DFT results

[r²SCAN with HSE06 band edges] HfO2 (P42/nmc), B on Hf's site, in the growth that favours it most, with chemical potentials relative to the elements of -4.87 eV for B and -9.07 eV for Hf (remark: not checked against measurements): formation energy with Fermi level at valence band top (charge +3) = -1.31 eV, formation energy with Fermi level at valence band top (charge +2) = -0.07 eV, formation energy with Fermi level at valence band top (charge -1) = 4.59 eV, formation energy with Fermi level in mid gap = 1.41 eV